When a Sr-for-K substitution in KInH (space group R$\bar{3}$m, rhombohedral) (sublattice concentration 1/8) is calculated with HSE06 (remark: doubtful: it includes the strain energy of another functional's geometry), the ΔE$_{sub}$ is 0.2 eV.